First-principles data

| Crystal | Symmetry | Case | Theory | Remark | Result | measured |
|---|---|---|---|---|---|---|
| NiCo₂Mn | I-4m2 | - | PET-OMat-S (machine-learned potential) | - | elastic stiffness c44 191.2 GPa; Poisson's ratio from the Hill-averaged bulk and shear moduli 0.141; polycrystalline P-wave velocity 5.668 km s⁻¹; polycrystalline transverse sound velocity 3.663 km s⁻¹; θD^el 547.6 K | - |
| LaCsSeTe | R3m | - | r²SCAN | - | θD^el 176.9 K | - |
| CdInCsCl₆ | P312 | - | PBEsol | - | E_form -1.39 eV per atom | - |
| Pb₂SSe | - | 2D sheet, ε_biax = -0.8% in plane | HSEsol | doubtful | E_vac − E_VBM 4.55 eV | - |
| WCrZr₁₀ | P-1 | (001) biaxial strain, ε = -0.8% | r²SCAN | - | cell length a 5.742 Å; cell parameter along the b axis 6.731 Å; c 7.726 Å; density ρ 7.432 g/cc; ⟨dNN⟩ 2.834 Å; minimum distance from Zr to its nearest neighbors 2.703 Å | - |
| BeCuGaSe3 | Cc | +1% biaxial strain in the (001) plane, other dimensions held | PBE0 | - | calculated E_gap 2.67 eV | - |
| C4H4GaI3N2 | P-1 | - | HSE12s+SOC | - | calculated E_gap 3.19 eV | - |
| Xe | Fm-3m | pressurized to 4 GPa | LDA | - | bulk elastic modulus 27 GPa | Xe (fcc, Fm-3m) at ambient pressure: bulk modulus = 3.6 GPa (low temperature) |
| CsInCl3 | R-3 | - | SevenNet-l3i5 (machine-learned potential) | - | atomic volume 34.8 Å³ per atom | - |
| SnAg₂Cu₃ | Amm2 | +2.4% uniaxial deformation along [100] | r²SCAN | - | longest Cu bond length in the first coordination shell 2.975 Å; ⟨ε⊥⟩ -1.026 % | - |
| Cd2YPt | Cmcm | - | PET-OMat-S (machine-learned potential) | - | frequency of the lowest Γ-point optical mode (negative values denote imaginary frequencies) 57.10 cm^-1 | - |
| Sn₂Rh₃Ba | P6/mmm | - | r2SCAN+SOC | - | E_form -0.58 eV per atom | - |
| Ag₂CuFr₃As₂ | C2/m | - | PBEsol | - | polycrystalline transverse sound velocity 1.030 km s⁻¹; θD^el 108.5 K | - |
| CuIrO₄ | Cmmm | - | r²SCAN | - | electronic density of states near the Fermi level (within about 0.2 eV) 0.434 states/eV per atom; spin polarization near the Fermi level 21.44 %; G_VRH 73.43 GPa; isotropic Young's modulus in the Voigt–Reuss–Hill (VRH) scheme 197.0 GPa; maximum atom-resolved spin moment 0.665 μB; Poisson's ratio from the Hill-averaged bulk and shear moduli 0.341 | - |
| AgSc₅S₈ | F-43m | (111) biaxial strain, ε = -0.5% | SCAN+rVV10 | - | calculated E_gap 1.71 eV | - |
| Pt₄WMoSi₆ | Pm | -3% (001) biaxial strain, out-of-plane dimension fixed | r²SCAN | - | electronic density of states near the Fermi level (within about 0.4 eV) 0.190 states/eV per atom; strain-induced change in total energy 46.23 meV atom⁻¹; average in-plane stress (σxx + σyy)/2 (tensile > 0) -17.91 GPa | - |
| Ag₄Cl₂IBr | Ama2 | - | evGW0@PBEsol | - | calculated E_gap 1.88 eV | - |
| In₇NP₆ | R3m | - | LDA | doubtful: it includes the strain energy of another functional's geometry | E_form -0.14 eV per atom | - |
| rock-salt TbTe | - | - | HSE06 | - | net magnetic moment μ 3.10 Bohr magnetons per atom | - |
| SnNiPt₅Si₂ | I-4m2 | - | PBEsol+DMFT | - | maximum long-time d-shell magnetic moment in the paramagnetic phase 0.036 μB; max. instantaneous d moment 0.985 μB; quasiparticle mass enhancement 1.070 | - |
| Y4Hf3Zr3O18 | Cm | - | vdW-DF3-opt1 | - | mh* (harmonic average over directions) 1.286 m0 | - |
| SnGeTe₄ | P-42c | - | r²SCAN | doubtful: it relaxed to a cell whose proportions differ from the given one's by over 8% | G_VRH 7.33 GPa; isotropic Young's modulus in the Voigt–Reuss–Hill (VRH) scheme 19.21 GPa; elastic stiffness c11 28.24 GPa; elastic stiffness c12 4.31 GPa; elastic stiffness c13 18.55 GPa | - |
| VLaSrO₄ | I4mm | - | r²SCAN | - | density ρ 6.024 g/cc; ⟨dNN⟩ 2.114 Å; cell length a 3.867 Å; c 12.59 Å; shortest interatomic distance involving V 1.935 Å | - |
| CoCs₂SeSF | Cm | -1% uniaxial deformation along [11-20] | PET-OMat-S+D3(BJ) (machine-learned potential) | - | atomic volume 22.9 Å³ per atom | - |